First-principles data

According to r²SCAN molecular dynamics, the recoil ejection of HfCl from the surface of a-HfO₂ with each replaced O exchanged for 2 Cl, 0.8 per nm², starting from the bare surface (outward-normal kick to the whole HfCl group incl. shared ligands, 5 Hf-O and 1 Cl-Hf bonds to the surface, Hf 1.50 Å below the highest atom, 1.19 nm² cell, 0 K, one trajectory, 20.46 eV recoil, departing fragment = kicked atoms plus ligands that stayed on them, minus any that broke away) (remark: a learned potential made the glass) has a sum of the atomic-sphere magnetic moments of the departing fragment at 110.76 fs of 0.00 μB, a sum of the atomic-sphere magnetic moments of the departing fragment at 137.45 fs of 0.00 μB, a sum of the atomic-sphere magnetic moments of the departing fragment at 163.75 fs of 0.00 μB, a sum of the atomic-sphere magnetic moments of the departing fragment at 194.62 fs of 0.00 μB, a sum of the atomic-sphere magnetic moments of the departing fragment at 231.51 fs of 0.00 μB and a sum of the atomic-sphere magnetic moments of the departing fragment at 273.51 fs of 0.00 μB.